Computed values

## KSb$_4$F$_{13}$ in No. 82
r2SCAN meta-GGA results
K-projected mean phonon frequency: 108 cm⁻¹
Sb-projected mean phonon frequency: 150 cm⁻¹
F-projected mean phonon frequency: 268 cm⁻¹